## HfZrGe2O8 in I-4, -1% uniaxial strain along [110]
GGA-PBE results
lattice parameter c: 10.67 Å
density: 7.079 g/cm³
⟨d_NN⟩: 1.848 Å
minimum distance from Hf to its nearest neighbors: 2.120 Å
longest Hf bond length in the first coordination shell: 2.278 Å
average transverse strain: 0.329 %